Calculations on MgZrWO6 [P42nm, tetragonal] with r²SCAN yield a square root of the per-axis mean-square displacement (MSD) of Mg at 0 K of 0.051 Å, a square root of the per-axis mean-square displacement (MSD) of Zr at 0 K of 0.037 Å, a square root of the per-axis mean-square displacement (MSD) of W at 0 K of 0.028 Å and a square root of the per-axis mean-square displacement (MSD) of O at 0 K of 0.054 Å. With r²SCAN, we obtain for BaCaAl4O8 [Imm2, orthorhombic] a square root of the per-axis mean-square displacement (MSD) of Ba at 0 K of 0.039 Å, a square root of the per-axis mean-square displacement (MSD) of Ca at 0 K of 0.049 Å, a square root of the per-axis mean-square displacement (MSD) of Al at 0 K of 0.043 Å and a square root of the per-axis mean-square displacement (MSD) of O at 0 K of 0.057 Å. With r²SCAN+U, we obtain for Cr2O3 [R-3c, rhombohedral] a square root of the per-axis mean-square displacement (MSD) of Cr at 0 K of 0.035 Å and a square root of the per-axis mean-square displacement (MSD) of O at 0 K of 0.049 Å. Calculations on TlSmTe2 [R-3m, rhombohedral] with r²SCAN+rVV10 yield a square root of the per-axis mean-square displacement (MSD) of Tl at 0 K of 0.045 Å, a square root of the per-axis mean-square displacement (MSD) of Sm at 0 K of 0.038 Å and a square root of the per-axis mean-square displacement (MSD) of Te at 0 K of 0.040 Å.